Simulation summary

amorphous Hf-doped Ga2O3 (6 cation % Hf)
functional: r²SCAN+rVV10
remark: a learned potential made the glass
mass density ρm: 5.626 g cm⁻³
modulus of elasticity: 120.346 GPa
average cation coordination number: 4.777
average distance between bonded atoms: 1.912 Å
ΔE_form: -2.132 eV atom⁻¹

amorphous Hf58Zr42 oxide
functional: r²SCAN+rVV10
remark: a learned potential made the glass; this method failed its lab check; its conductivities tend to be low
κAF at 600 K: 1.06 W/m·K